Simulation summary

HSE06 on r2SCAN+rVV10 geometries gives beryllium-substituted bulk GaN in the graphite-like hexagonal phase (sheets held planar, 6.25% of cations substituted, compensated by removing 2.08% of the nitrogen) (stress-free, one quasi-random Ga45Be3N47 cell) (remark: not checked against measurements) a ΔE_v relative to wurtzite (anion alignment) of 0.48 eV and a CBO with respect to the wurtzite phase (anion-aligned, positive if higher than in wurtzite) of -0.07 eV.
HSE06 on r2SCAN+rVV10 geometries gives layered hexagonal (held flat) Al0.67Sc0.33N with Ge on 6.25% of the cation sites and compensating vacancies on 2.08% of the cation sites (stress-free, one quasi-random Al28Sc16Ge3N48 cell) (remark: not checked against measurements) a ΔE_v relative to wurtzite (anion alignment) of 0.53 eV and a CBO with respect to the wurtzite phase (anion-aligned, positive if higher than in wurtzite) of -0.09 eV.